DFT results

Formula & Symmetry & System & Method & Remark & Frequency of the lowest Γ-point optical mode (negative values denote imaginary frequencies) [cm⁻¹] \\
\hline
Mn5Pd & Pmmm & - & SevenNet-l3i5 (machine-learned potential) & - & -101.8 \\
hexagonal Ni$_{3}$Co$_{3}$Mo$_{2}$ & P$\bar{6}$m2 & - & PET-OMat-S (machine-learned potential) & - & 125.9 \\
orthorhombic C$_{18}$Br$_{6}$ & Fdd2 & - & r²SCAN+D3(BJ) & - & 14.45 \\
tetragonal Pt$_{2}$NpGe$_{2}$ & I4/mmm & - & DFT (PBEsol) & not the ground state & 54.80 \\
cubic PtCa$_{8}$ & Fm$\bar{3}$m & - & SG4 & - & 64.55 \\
trigonal Ga$_{2}$BNAs$_{2}$ & P3m1 & - & PET-OMat-S (machine-learned potential) & - & 47.67 \\
C6H3F5O3Se & P-1 & at 1.5 GPa & HSE06+D3(BJ) & - & 19.90 \\
orthorhombic Zr$_{2}$S$_{3}$Se & Fmm2 & - & GFN1-xTB (tight binding) & - & -26.85 \\
Ca2BiInS5 & Cmc21 & - & PET-OMat-S (machine-learned potential) & - & 34.40 \\
BaAg2TlSe4 & I-42m & - & HSE06 hybrid DFT & - & 43.67 \\
monoclinic GaWP & C2 & - & MACE-MPA-0 (machine-learned potential) & - & 74.95 \\
orthorhombic Ni$_{4}$Co$_{5}$WNb$_{2}$ & Pmm2 & - & SevenNet-l3i5 (machine-learned potential) & - & 70.97 \\
CBrN & I4mm & at 4 GPa & r²SCAN+D3(BJ) & - & 182.2 \\
cubic AlNi$_{4}$W & F$\bar{4}$3m & - & r2SCAN meta-GGA & doubtful & -64.88 \\
rhombohedral PtNiO$_{3}$ & R$\bar{3}$ & - & MACE-MPA-0 (machine-learned potential) & - & 147.3 \\
triclinic Ta$_{2}$As$_{2}$SO & P$\bar{1}$ & - & MACE-MPA-0 (machine-learned potential) & doubtful: it relaxed to a cell whose proportions differ from the given one's by over 8% & 47.63 \\
tetragonal PbPd$_{5}$Sb & P4/mmm & - & PET-MAD-S 1.6 (machine-learned potential) & - & 76.37 \\
trigonal AlNiCo & P3m1 & - & r2SCAN meta-GGA & doubtful & 72.99 \\
monoclinic Al$_{4}$In$_{2}$PSb$_{5}$ & Cm & - & MACE-MPA-0 (machine-learned potential) & - & 40.37 \\
tetragonal AlRh$_{2}$Ti & P4/mmm & - & PET-OMat-S (machine-learned potential) & - & 125.1 \\
CaBeAsH & P3m1 & - & SevenNet-0 (machine-learned potential) & - & 140.7 \\
tetragonal ZnPd$_{5}$Zr & P4/mmm & - & HSE06 hybrid DFT & - & 96.73 \\
monoclinic Cr$_{2}$Br$_{7}$Cl & Cm & - & rVV10 & - & 28.09 \\
C10H4Br4N2 & Cc & at 4 GPa & r²SCAN+D3(BJ) & - & 48.47 \\
monoclinic Au$_{2}$Na$_{4}$I$_{5}$Cl & C2/m & - & SevenNet-l3i5 (machine-learned potential) & - & -53.22 \\
tetragonal TaO$_{2}$ & I4$_{1}$/a & - & HSE06 hybrid DFT & - & 57.07 \\
rhombohedral SnAt$_{2}$ & R$\bar{3}$m & - & rVV10 & - & 16.34 \\
hexagonal Zr$_{5}$HfSe$_{6}$ & P$\bar{6}$2m & - & DFT (PBEsol) & - & -29.54 \\
hexagonal MoTiN$_{2}$ & P6$_{3}$/mmc & - & DFT (PBEsol) & - & 137.9 \\
tetragonal Al$_{7}$CdSr$_{2}$ & P$\bar{4}$m2 & - & DFT (PBEsol) & - & 56.45 \\
orthorhombic Zn$_{3}$SeTe$_{2}$ & C222 & - & DFT (PBEsol) & - & 41.58 \\
ScCu4Cd & F-43m & - & DFT (PBEsol) & - & 112.0 \\